{"compound": "β-Si3N4(0001) surface with 6.0 NH2 and 6.0 NH groups per nm²", "system": "C atom (in C9H21O3Ti; bonded to H, O and 2 C; one of 3 alike) of the adsorbed product of the step N-H* + Ti(OiPr)4 → N-Ti(OiPr)3* + iPrOH, surface coverage 0.67 nm⁻²", "method": "HSE06 ΔSCF on r2SCAN+rVV10 geometries", "remark": "not checked against measurements; the product may have lower forms", "core-level C 1s binding-energy shift (relative to C bonded to H, O and 2 C in gaseous Ti(OiPr)4) [eV]": -1.11}
{"compound": "pristine iridium (111) substrate", "system": "C atom (bonded to H, C and N, and to Ir of the surface; one of 2 alike) of intact adsorbed pyrrole, surface coverage 0.98 nm⁻²", "method": "r2SCAN ΔSCF on r2SCAN+rVV10 geometries", "remark": "not checked against measurements", "core-level C 1s binding-energy shift (relative to C bonded to H, N and C in gaseous pyrrole, after adding the adsorbate-free surface's work function) [eV]": 0.21, "initial-state part of the C 1s shift (relative to C bonded to H, N and C in gaseous pyrrole, after adding the adsorbate-free surface's work function) [eV]": 3.17, "final-state (screening) part of the C 1s shift (relative to C bonded to H, N and C in gaseous pyrrole, after adding the adsorbate-free surface's work function) [eV]": -2.96}
{"compound": "amorphous SiO2 bearing 4.1 OH groups per square nanometer", "system": "C atom (in C2H4; bonded to 2 H and C, and to O of the surface) of reacted C2H4 (inserted into a surface Si-O bond), surface coverage 0.69 nm⁻²", "method": "r2SCAN ΔSCF on r2SCAN+rVV10 geometries", "remark": "not checked against measurements; one small patch, and a learned potential made the glass; the surface is metastable, as it has a lower form; other products may be lower", "C 1s XPS chemical shift referenced to the C atom bonded to C and 2 H in the free C2H4 molecule [eV]": 1.64, "initial-state C 1s CLS vs. C with 2 H and one C as nearest neighbors in C2H4 vapor [eV]": 2.57, "ΔBE_final-state(C 1s) vs. C bonded to 2 H and C in C2H4(g) [eV]": -0.93}
{"compound": "adsorbate-free (111) surface of CoSi2 with Si/Co/Si as its top three atomic layers", "system": "C atom (in C2H3O; bonded to O and C, and to Co of the surface) of reacted acetic acid (split into C2H3O (on Co and Si) and OH (on Si)), surface coverage 0.91 nm⁻²", "method": "PBEsol ΔSCF on r2SCAN+rVV10 geometries", "remark": "not checked against measurements; other products may be lower", "C 1s CLS (reference: C bonded to 2 O and C in AcOH gas, adsorbate-free surface WF added) [eV]": -4.68}
{"compound": "amorphous Ta2O5 bearing 4.7 OH groups per square nanometer", "system": "C atom (in C2H6Al; bonded to 3 H and Al; one of 2 alike) of the adsorbed product of the step O-H* + AlMe3 → O-AlMe2* + CH4, surface coverage 0.79 nm⁻²", "method": "PBEsol ΔSCF on r2SCAN+rVV10 geometries", "remark": "not checked against measurements; one small patch, and a learned potential made the glass; the surface is metastable, as it has a lower form; the product may have lower forms", "C 1s photoelectron binding-energy shift ΔE_b, taking C bonded to 3 H and Al in gaseous (CH3)3Al as zero [eV]": -2.06}
{"compound": "amorphous HfO2 with 6.7 OH per nm²", "system": "C atom (bonded to 3 H and C) of intact adsorbed BuOH, coverage 0.84 per nm²", "method": "HSE06 ΔSCF on r2SCAN+rVV10 geometries", "remark": "not checked against measurements; one small patch, and a learned potential made the glass", "core-level C 1s binding-energy shift (relative to C bonded to 3 H and C in gaseous BuOH) [eV]": -0.85}
{"compound": "clean AlN(10-10)", "system": "C atom (bonded to H, 2 C and Ru; one of 5 alike) of intact adsorbed RuCp2, surface coverage 1.08 nm⁻²", "method": "r2SCAN ΔSCF on r2SCAN+rVV10 geometries", "remark": "not checked against measurements; partly dissociated, with a bond stretched by over 18%", "core-level C 1s binding-energy shift (relative to C bonded to H, 2 C and Ru in gaseous RuCp2) [eV]": 0.68, "initial-state part of the C 1s shift (relative to C bonded to H, 2 C and Ru in gaseous RuCp2) [eV]": 1.91, "final-state (screening) part of the C 1s shift (relative to C bonded to H, 2 C and Ru in gaseous RuCp2) [eV]": -1.23}
{"compound": "alpha-Al2O3", "space_group": "R-3c", "system": "carbon substituting for oxygen neighboring germanium substituting for aluminum, charge -1, atom: C with 1 Ge at 1.78 Å and 3 Al at 1.86 to 1.93 Å, part of the defect", "method": "r2SCAN ΔSCF", "remark": "such values missed their lab check; less sure, as charge may have moved towards the hole", "C 1s core-level shift with respect to C_Al in the +1 charge state [eV]": -12.48, "final-state relaxation contribution to the C 1s BE shift (reference: C on the Al sublattice at charge +1) [eV]": -0.78}
{"compound": "clean GaN(10-10)", "system": "C atom (in C2H6N; bonded to 3 H and N; one of 2 alike) of the adsorbed product of the step Hf(NMe2)4 → Hf(NMe2)3* + NMe2*, surface coverage 1.01 nm⁻²", "method": "HSE06 ΔSCF on r2SCAN+rVV10 geometries", "remark": "not checked against measurements; the product may have lower forms", "C 1s CLS vs. the C site with one N and 3 H as bonded neighbours in gas-phase TDMAHf [eV]": -0.70}
{"compound": "pristine tungsten (110) substrate", "system": "C atom (in C8H10O2Ru; bonded to O and Ru, and to 2 W of the surface) of the adsorbed product of the step Ru(dmbd)(CO)3 → Ru(dmbd)(CO)2* + CO* (dmbd = 2,3-dimethylbutadiene), surface coverage 0.88 nm⁻²", "method": "RPBE ΔSCF on r2SCAN+rVV10 geometries", "remark": "not checked against measurements; the product may have lower forms", "C 1s core-level shift (work function of the adsorbate-free surface added) with respect to C bound to O and Ru in gaseous Ru(dmbd)(CO)3 [eV]": -3.04}
{"compound": "bare Si0.5Ge0.5(100), with buckled dimers (p(2×2))", "system": "C atom (in C2H5; bonded to 2 H and C, and to Si of the surface) of reacted AlEt3 (split into C4H10Al (on Ge) and C2H5 (on Si)), coverage 0.82 per nm²", "method": "HSE06 ΔSCF on r2SCAN+rVV10 geometries", "remark": "not checked against measurements; one random arrangement of the alloy; other products may be lower", "binding-energy shift ΔE_B of the C 1s level relative to C with 2 H, C and Al as neighbors in gaseous Et3Al [eV]": -0.59}
{"compound": "Si(100)-(2×1):Cl with Cl–Si–Si–Cl dimers", "system": "C atom (in C4H8O; bonded to H, O and C, and to Si of the surface) of reacted butanal (inserted into a surface Si-Si bond), surface coverage 0.85 nm⁻²", "method": "HSE06 ΔSCF on r2SCAN+rVV10 geometries", "remark": "not checked against measurements; other products may be lower", "core-level C 1s binding-energy shift (relative to C bonded to H, O and C in gaseous butanal) [eV]": -2.86}